{"formula": "a-SiO2 with an OH site density of 4.1 sites/nm²", "case": "reaction O-[C3H9Si]* + MoOCl4 → O-MoOCl3* + [C3H9Si]Cl at a full inhibitor layer of (dimethylamino)trimethylsilane (bound by SiMe3(NMe2) + H* → SiC3H9* + C2H7N; 2.8 per nm²), less one molecule per cell,, 1.45 nm² cell, gas at 10 Pa", "xc": "transition-state theory on r2SCAN+rVV10", "remark": "not checked against measurements; from a constrained structure, not a true saddle; one patch of a glass that a learned potential made; the slab has a lower form; with estimated vibrations", "base-10 logarithm of the Arrhenius A factor for reaction from the adsorbed precursor state in s⁻¹ at 400 °C": 12.4, "log10 of the rate constant from the adsorbed state in s⁻¹ at 400 °C": -2.1}
{"formula": "PtSi deposition on the Si-terminated (011) face of PtSi (indexed with b < a < c) by thermal ALD with successive exposures to PtCl2(CO)2 and SiH3CH3", "case": "doses: 10 Pa for 2 s then 100 Pa for 10 s, with 5 s purges", "xc": "a mean-field microkinetic model on r2SCAN+rVV10//rev-vdW-DF2 (worse than guessing on published processes)", "remark": "this model missed its lab check; growth from the precursor alone may be false; the model has no sink for the precursor's carbon, so any that stays limits growth; some by-products' volatility is assumed; saturation is unsure, as dense layers rebuild the surface; self-limited growth; the amount may depend on the film's assumed reach", "net Pt atom uptake per ALD cycle at 400 °C [atoms/nm²]": 20, "net Si atom uptake per ALD cycle at 400 °C [atoms/nm²]": 20}
{"formula": "amorphous form of InGaZnO4", "case": "Zn atom (neighbours O at 1.97, 2.09, 2.13 and 2.16 Å; H at 1.65 Å; nearest metal Zn at 3.03 Å; 1.65 Å from the defect) at an O vacancy holding one H (charge +1; as H on metal; the missing O was bonded to 2 Ga and 1 Zn; nearest metals Zn at 2.2 Å, Ga at 2.2 Å, Ga at 2.4 Å, Zn at 2.8 Å and Ga at 3.2 Å)", "xc": "HSE06 ΔSCF on r2SCAN geometries", "remark": "not checked against measurements; a learned potential made the glass; without the cell's charged background, about 0.2 eV higher per unit of positive charge", "ΔBE(Zn 2p) relative to the Zn mean in the defect-free film [eV]": -0.09}
{"formula": "hydroxylated monoclinic HfO2(-111), with 2.3 terminal OH and 2.3 bridging OH per nm²", "case": "reaction O-H* + SiMe3(NMe2) → O-SiMe3* + HNMe2 (first ligand exchange), 1.31 nm² cell", "xc": "r2SCAN+rVV10", "remark": "other bonds change too", "difference in zero-point energy between the transition state and the adsorbed state [eV]": 0.03, "zero-point vibrational energy (ZPVE) correction to the TS energy, relative to the separated reactants [eV]": 0.03, "change in zero-point energy from the separated reactants to the separated products [eV]": 0.04}
{"formula": "Al–I bond cleavage (Al(CH3CH(CH2)CH3)3I* → Al(CH3CH(CH2)CH3)3* + I*) on the Al/Sc termination of Al3Sc(111)", "xc": "harmonic transition-state theory on RPBE//rev-vdW-DF2", "remark": "an adsorbate has partly split", "log10(kf/s⁻¹) at 200 °C": 12.0, "log10(kf/s⁻¹) at 300 °C": 12.1, "log10(kf/s⁻¹) at 400 °C": 12.2}
{"formula": "ZnS", "sg": "F-43m", "case": "shifted antiphase boundary on (110), after sliding sideways from the ideal structure", "xc": "LDA on r2SCAN geometries", "remark": "not checked against measurements", "planar fault energy [mJ/m²]": 589}
{"formula": "A-type La2O3", "case": "Co hopping between interstitial positions, path: the lowest for long-range travel within one plane, charge 0", "xc": "GGA-PBEsol", "remark": "a rival form or path lies close; the supercell may bias an open shell's anisotropy; not checked against measurements", "lowest principal value of the migration dipole tensor, P_saddle − ⟨P_ground⟩ with the ground state averaged over its orientations (positive when it dilates the lattice) [eV]": -9.3, "intermediate principal component of the activation elastic dipole, saddle point minus orientation-averaged ground state (positive if it expands the crystal) [eV]": -6.8, "largest eigenvalue of ΔPij = Pij(saddle) − ⟨Pij(ground state)⟩ averaged over orientations (positive for lattice expansion) [eV]": 2.1}
{"formula": "Si3N4", "case": "N PKA, β-Si3N4 structure, off the threefold axes, bonded to 3 Si, 182-atom cell at 0 K, kicked along [-0.03 -0.1 0.13 1], 60° from pointing at a bonded neighbour, on a line that passes 0.3 Å from the Si atom 3.4 Å ahead", "xc": "r2SCAN molecular dynamics", "remark": "not checked against measurements; from the kinematics of one head-on collision with a free atom", "minimum incident H ion energy to transfer the threshold displacement energy (any surviving defect) [eV]": 215, "minimum incident He ion energy to transfer the threshold displacement energy (any surviving defect) [eV]": 77.8, "minimum incident B ion energy to transfer the threshold displacement energy (any surviving defect) [eV]": 54.7, "minimum incident F ion energy to transfer the threshold displacement energy (any surviving defect) [eV]": 55.1, "minimum incident Ar ion energy to transfer the threshold displacement energy (any surviving defect) [eV]": 70.0, "minimum incident As ion energy to transfer the threshold displacement energy (any surviving defect) [eV]": 101}
{"formula": "gas-phase reaction Ir(thd)(chd) → Ir(thd) + chd", "case": "chd: 1,3-cyclohexadiene, thd: 2,2,6,6-tetramethyl-3,5-heptanedionato", "xc": "a collision-limit estimate on ωB97M(2)//PBE0-D3(BJ)", "remark": "not checked against measurements", "log10 of an upper bound on the high-pressure rate constant in s⁻¹ at 200 °C": -28.1, "log10 of an upper bound on the high-pressure rate constant in s⁻¹ at 300 °C": -19.6, "log10 of an upper bound on the high-pressure rate constant in s⁻¹ at 400 °C": -13.7}
{"formula": "otherwise clean InP(110) surface", "case": "reaction C2H5* → H* + C2H4(g) (β-hydride elimination; the group's β H atom goes to a surface P atom that is bonded to its site) at two bonded surface atoms (In-C2H5 and bare P), 1.47 nm² cell", "xc": "transition-state theory on r2SCAN+rVV10", "remark": "not checked against measurements; the reference surface relaxed to a lower form", "log10 of the rate coefficient for crossing the barrier, in s⁻¹, at 400 °C": 5.9, "log10 of the rate coefficient for crossing the barrier, in s⁻¹, at 550 °C": 7.2, "log10 of the rate coefficient for crossing the barrier, in s⁻¹, at 700 °C": 8.0}
{"formula": "an isolated pair of neutral P and Au atoms", "case": "lowest electronic state found, relative to the separate atoms", "xc": "scalar-relativistic Hartree-Fock", "remark": "not checked against measurements", "two-body interaction energy at 0.6 Å separation [eV]": 939.7, "two-body interaction energy at 0.7 Å separation [eV]": 560.9, "two-body interaction energy at 0.8 Å separation [eV]": 347.5, "two-body interaction energy at 0.9 Å separation [eV]": 214.8, "two-body interaction energy at 1 Å separation [eV]": 133.3, "two-body interaction energy at 1.1 Å separation [eV]": 83.22}
{"formula": "dissociation of adsorbed CF3C(O)CHC(CF)O into adsorbed CC(O)CHC(CF3)O and F on Ru(0001)", "xc": "rev-vdW-DF2", "remark": "not checked against measurements", "reaction energy E_rxn, non-interacting separate adsorbates [eV]": -0.72}
{"formula": "pristine Ag(111) surface", "case": "0.86 nm² cell", "xc": "RPBE//r2SCAN+rVV10", "electronic work function [eV]": 4.26}
{"formula": "Si(110) with a full monolayer of H in on-top sites", "case": "band of the Si-H stretch of SiH bonded to three Si (3 modes per cell) at the reacting site before the step Si-H* + SiMe3(NMe2) → Si-SiMe3* + HNMe2, 1.3 nm² cell", "xc": "GGA-PBEsol", "remark": "not checked against measurements", "IR intensity per cell from the dynamic dipole normal to the surface [km/mol]": 23}
{"formula": "baddeleyite (ZrO2)", "case": "Ba dopant on a Zr site (Ba_Zr), with the pure elements as reservoirs", "xc": "HSE06 hybrid DFT", "remark": "a hybrid suits this metal reservoir poorly; not checked against measurements", "midgap formation energy [eV]": 6.67, "energetically most favorable charge state, Fermi level halfway between VBM and CBM [e]": -2, "formation energy (charge +2, Fermi level at VBM) [eV]": 7.45, "formation energy (charge +1, Fermi level at VBM) [eV]": 8.03, "formation energy (charge 0, Fermi level at VBM) [eV]": 9.07, "formation energy (charge -1, Fermi level at VBM) [eV]": 10.46}
{"formula": "clean molybdenum (110) surface", "case": "ordered monolayer of the carboxylic acid C5H10O2 (R-COOH → RCOO* + ½ H2, R = butyl), 3.58 molecules per nm², 1 per cell", "xc": "optB88-vdW on rev-vdW-DF2 geometries", "remark": "not checked against measurements; noisy by about 0.05 eV", "substrate work function before coating [eV]": 4.85}
{"formula": "the gas-phase dissociation ZnEt(nBu) → Zn(nBu) + C2H5", "xc": "ωB97M-V//ωB97X-D3(BJ)", "remark": "not checked against measurements", "bond dissociation energy (BDE) at 0 K [eV]": 2.86}
{"formula": "zinc-blende GaP", "case": "complex of a P vacancy defect and a Ga vacancy defect (Vac_P–Vac_Ga), charge -1, spin 1/2, about Cs symmetry, nucleus: P with 4 Ga at 2.36 to 2.37 Å, 5.84 Å from the atom with the most spin, mean of 2 alike", "xc": "DD-PBE0 on HSE06 geometries", "remark": "this charge is never the stable one; the isotropic part lacks core polarization", "³¹P isotropic hyperfine interaction a_iso [MHz]": 23.6, "axial hyperfine parameter b of phosphorus-31 (with A∥ = a + 2b) [MHz]": 2.79}
{"formula": "amorphous Al2O3 with 7.2 F per nm²", "case": "MoO2Cl2 adsorbed on a full inhibitor layer of aniline (bound by aniline → aniline*; 0.9 per nm²), 1.11 nm² cell", "xc": "HSE06-D3(BJ)//r2SCAN+rVV10", "remark": "not checked against measurements; includes a rearrangement of the surface; one patch of a glass that a learned potential made; the slab has a lower form", "molecular ΔE_ads (negative for binding) [eV]": -1.09}
{"formula": "cubic Nb", "sg": "Im-3m", "case": "freestanding 0.94-nm-thick (110)-oriented thin film, 4 atomic layers", "xc": "r2SCAN meta-GGA", "remark": "this method missed its lab check on elements' work functions", "workfunction ϕ [eV]": 4.59}
{"formula": "amorphous In-Ga-Zn oxide (In:Ga:Zn = 1:1:2)", "case": "Ga atom (neighbours O at 1.82, 1.85 and 1.86 Å; nearest metal Ga at 3.04 Å; 1.89 Å from the defect) with the most spin in its sphere at an O vacancy holding one H (charge 0; as H on metal; the missing O was bonded to 2 Ga and 1 Zn; nearest metals Ga at 1.9 Å, Zn at 2.5 Å, Ga at 2.7 Å, Zn at 3.1 Å and Zn at 3.2 Å)", "xc": "HSE06 on r2SCAN geometries", "remark": "a learned potential made the glass; this form is never the stable one in HSE06", "s-channel spin population in the atom's projector augmented-wave sphere [electrons]": 0.111, "spin-up minus spin-down p occupancy of the atom's PAW sphere [electrons]": 0.117, "nd↑ − nd↓ in the atom's PAW sphere [electrons]": 0.007}
{"formula": "splitting of surface-bound IrO(acac) into IrO* and acac* at Ir(111)", "case": "acac: acetylacetonate", "xc": "RPBE//rev-vdW-DF2", "remark": "this method puts whole depositions too far uphill", "reaction energy E_rxn, non-interacting separate adsorbates [eV]": -0.21}
{"formula": "surface reaction CoO(Me-amd)(ads) → Co(Me-amd)(ads) + O(ads) on Co(0001)", "case": "Me-amd: N,N'-dimethylacetamidinate", "xc": "rev-vdW-DF2", "breaking Co-O bond distance at the TS [Å]": 2.51, "ν‡ (magnitude of the imaginary frequency, fixed slab) [cm-1]": 119, "Q_ads^TS (Bader, net) [e]": -1.35, "E_ZPE(TS) − E_ZPE(IS) [eV]": -0.05}
{"formula": "amorphous In-Ga-Zn oxide (In:Ga:Zn = 1:4:1)", "case": "O atom (bonded to 1 In and 2 Ga; 1.71 Å from the defect) at an O vacancy holding two H (charge +2; as one H on metal and a hydroxyl; the missing O was bonded to 3 Ga; nearest metals Ga at 1.8 Å, Ga at 2.4 Å, Ga at 2.8 Å, Ga at 2.9 Å and Ga at 3.1 Å)", "xc": "r2SCAN meta-GGA", "remark": "such values missed their lab check; a learned potential made the glass", "¹⁷O quadrupole coupling C_Q (eQV_zz/h) [MHz]": -5.62, "electric field gradient asymmetry parameter": 0.65}
{"formula": "Si_DB (three Si neighbors) in the vicinity of the interface between N-containing SiO2 and Si(001)", "case": "1.4 Å into the Si from interface 1", "xc": "HSE06 hybrid DFT", "remark": "one site in one model; one charge is only metastable; this method failed its lab check", "energy of the +1/0 charge transition level above the valence-band maximum of silicon [eV]": -0.08, "trap level depth Ec − Et for the +1/0 transition, relative to Ec of silicon [eV]": 1.20, "+1/0 CTL referenced to the VBM of amorphous SiO2 [eV]": 3.74, "CTL (+1/0) depth below the a-SiO2 CBM [eV]": 3.73}
{"formula": "hexagonal Be", "sg": "P63/mmc", "case": "1/3[-1-123](11-22) slip", "xc": "RPBE on r2SCAN geometries", "remark": "not checked against measurements", "unstable stacking fault energy γ_usf with in-plane relaxation also allowed [mJ/m²]": 1714}
{"formula": "clean Si0.5Ge0.5(001)-2×1", "case": "band of the wag of AsH2 bonded to Si (one mode per cell) at the reacting site after the step AsH3(g) → AsH2* + H* (at the two atoms of one dimer (bare Si and bare Si)), 2.5 nm² cell", "xc": "GGA-PBEsol", "remark": "the product may have lower forms", "harmonic frequency [cm-1]": 559}
{"formula": "pristine W(110)", "case": "reaction Ru(tmm)(CO)3 → C7H5O3Ru* + H* (by C-H scission; Ru(tmm)(CO)3 = tricarbonyl(trimethylenemethane)ruthenium) at a full inhibitor layer of butanethiol (bound by BuSH → C4H9* + S* + ½ H2; 2.7 per nm²), less one molecule per cell,, 1.48 nm² cell", "xc": "r2SCAN+rVV10", "remark": "other bonds change too; the inhibitors move aside, over an unknown barrier", "Bader atomic charge of the C atom taking part in the reaction, at the transition state [e]": -0.64, "Bader atomic charge of the H atom taking part in the reaction, at the transition state [e]": -0.22}
{"formula": "NH2 adsorbed on Rh(111) precovered with 3.0 CH2CHCH2 per nm²", "case": "1.01 nm² cell", "xc": "optB88-vdW//rev-vdW-DF2", "remark": "the same calculation in rev-vdW-DF2 missed its lab check on clean surfaces", "formation energy w.r.t. NH3(g) + H2(g) [eV]": -0.27, "adsorption energy relative to that on the clean surface (positive = destabilized) [eV]": 0.21}
{"formula": "cleavage of the Si-O bond in the hydrogen silsesquioxane model cluster SiH2(OSiH3)-OSiH3 by aqueous HF2⁻", "case": "3 further explicit waters, etchant at 1 mol/L, associative path", "xc": "PBE0-D3(BJ)/SMD//B3LYP-D4", "remark": "this method missed its lab check", "relative Gibbs energy of the pre-reactive complex (25 °C, separated reactants as zero) [kJ mol⁻¹]": 35.0, "Gibbs free energy of the first transition state (Si-F bond formation) relative to the separated reactants at 25 °C [kJ mol⁻¹]": 51.3, "Gibbs free energy of the intermediate (adduct) relative to the separated reactants at 25 °C [kJ mol⁻¹]": 37.4, "Gibbs free energy ΔG at 25 °C of the second transition state, in which the Si–O bond breaks and H is transferred, referenced to infinitely separated reactants [kJ mol⁻¹]": 42.3, "free energy of the product complex with respect to the isolated reactants at 25 °C [kJ mol⁻¹]": 16.1}
{"formula": "an isolated pair of neutral Cr and Re atoms", "case": "lowest electronic state found, relative to the separate atoms", "xc": "scalar-relativistic CCSD(T)", "remark": "not checked against measurements; lacks spin-orbit coupling, which matters here", "two-body interaction energy at 2 Å separation [eV]": -1.099}
{"formula": "Si vacancy defect near the (001) Si/Si4O5N2 interface", "case": "5.0 Å into the Si from interface 2, at a site bonded to 4 Si", "xc": "HSE06 hybrid DFT", "remark": "one site in one model; shallow levels aren't counted; the defect moves or rebonds away from this site; a nearby site is lower; a lower state of another sort isn't counted", "q(EF = E_VBM), Si [e]": 0.00, "stable charge state at the Si CBM [e]": -1}